First-principles data

At the ωB97X-D3(BJ) level, the reactant complex of the gas-phase protolysis VOCl3 + (CH3)3CNH2 → VO((CH3)3CNH)Cl2 + HCl (singlet) shows a H–Cl separation for the bond created by the reaction of 2.44 angstrom and a bond order (Mayer) of the H–Cl bond formed on going from reactants to products of 0.04.

At the ωB97X-D3(BJ) level, the activated complex in the gas-phase protolytic reaction between WCl5 and H2O2 that yields W(OOH)Cl4 and HCl (doublet path) shows an interatomic distance R(H-Cl) of the incipient bond of 1.43 angstrom and a MBO(H···Cl) for the bond being formed of 0.67.

At the ωB97X-D3(BJ) level, the transition state of the gas-phase protolysis MoCl2F3 + HF → MoClF4 + HCl (doublet path) shows an interatomic distance R(H-Cl) of the incipient bond of 1.50 angstrom and a MBO(H···Cl) for the bond being formed of 0.56.

At the ωB97X-D3(BJ) level, the pre-reaction complex of the gas-phase protolysis Ti(OH)3Cl + H2O → Ti(OH)4 + HCl (singlet) shows a H–Cl separation for the bond created by the reaction of 2.59 angstrom and a bond order (Mayer) of the H–Cl bond formed on going from reactants to products of 0.03.

According to ωB97X-D3(BJ), the reactant complex of the gas-phase protolysis RhClF2 + HF → RhF3 + HCl (triplet) has a H–Cl separation for the bond created by the reaction of 4.58 angstrom and a bond order (Mayer) of the H–Cl bond formed on going from reactants to products of 0.00.

At the ωB97X-D3(BJ) level, the pre-reaction complex of the gas-phase protolysis Sc(CH3O)2Cl + CH3OH → Sc(CH3O)3 + HCl (singlet) shows a H–Cl separation for the bond created by the reaction of 2.69 angstrom and a bond order (Mayer) of the H–Cl bond formed on going from reactants to products of 0.03.

According to ωB97X-D3(BJ), the entrance-channel complex of the protolysis YCl3(g) + (CH3)3CNH2(g) → Y((CH3)3CNH)Cl2(g) + HCl(g) (singlet) has a H–Cl separation for the bond created by the reaction of 3.18 angstrom and a bond order (Mayer) of the H–Cl bond formed on going from reactants to products of 0.00.

At the ωB97X-D3(BJ) level, the transition state of the gas-phase protolysis CrO2Cl2 + HN(CH3)2 → CrO2(N(CH3)2)Cl + HCl (singlet path) shows an interatomic distance R(H-Cl) of the incipient bond of 1.60 angstrom and a MBO(H···Cl) for the bond being formed of 0.56.

At the ωB97X-D3(BJ) level, the reactant complex of the gas-phase protolysis WO(OH)Cl3 + H2O → WO(OH)2Cl2 + HCl (singlet) shows a H–Cl separation for the bond created by the reaction of 2.76 angstrom and a bond order (Mayer) of the H–Cl bond formed on going from reactants to products of 0.00.

According to ωB97X-D3(BJ), the TS for gas-phase protolytic ligand exchange between HfCl4 and HN(CH3)2 forming Hf(N(CH3)2)Cl3 with release of HCl (singlet path) has an interatomic distance R(H-Cl) of the incipient bond of 1.31 angstrom and a MBO(H···Cl) for the bond being formed of 0.90.

At the ωB97X-D3(BJ) level, the transition state of the gas-phase protolysis ReCl5 + (CH3)2NNH2 → Re(CH3N(CH3)NH)Cl4 + HCl (triplet path) shows an interatomic distance R(H-Cl) of the incipient bond of 1.48 angstrom and a MBO(H···Cl) for the bond being formed of 0.62.

According to ωB97X-D3(BJ), the activated complex in the gas-phase protolytic reaction between MoCl4 and H2O2 that yields Mo(OOH)Cl3 and HCl (triplet path) has an interatomic distance R(H-Cl) of the incipient bond of 1.49 angstrom and a MBO(H···Cl) for the bond being formed of 0.58.

At the ωB97X-D3(BJ) level, the TS of the silylation RuCl4(g) + SiHCl3(g) → Ru(SiCl3)Cl3(g) + HCl(g) (singlet path) shows an interatomic distance R(H-Cl) of the incipient bond of 1.98 angstrom and a MBO(H···Cl) for the bond being formed of 0.10.